Simulation summary

## W3S2 (space group No. 139), cell parameters taken from Nb3S2
hybrid DFT (HSE06) results
D(E) averaged from about 0.2 eV below to about 0.2 eV above EF: 0.535 states/eV per atom

## MnWN2 (space group P63/mmc)
SevenNet-0 (machine-learned potential) results
bulk modulus B0: 257 GPa

## SrIr2O6 (space group No. 162)
hybrid DFT (HSE06) results
remark: doubtful: it includes the strain energy of another functional's geometry
ΔEf: -1.20 eV per atom

## SrZrTeO6 (space group No. 149), at 9 GPa
TPSS results
remark: doubtful
directionally averaged hole effective mass (harmonic mean): 7.038 mₑ

## CaCrCl6 (space group No. 148)
DFT (r2SCAN) results
calculated Eg: 0.00 eV

## Cs2K3AuO2Te (space group No. 115), cell parameters taken from K3Rb2AuO2Te
hybrid DFT (HSE06) results
average electron effective mass: 1.06 mₑ

## Sc3GaAl3N7 (space group No. 160), -1% uniaxial strain parallel to [1-100]
DFT (r2SCAN) results
strain averaged over the two transverse directions: 0.229 %

## FeNi9Zn2 (space group No. 123), biaxial ε∥ = -3%, (001) plane
DFT (PBEsol) results
lattice parameter a: 3.402 Å
unit cell dimension c: 10.89 Å
mass density: 9.421 g/cm3
mean nearest-neighbour distance: 2.406 Å
minimum distance from Ni to its nearest neighbors: 2.406 Å
maximum first-shell Ni–neighbour separation r_max: 2.522 Å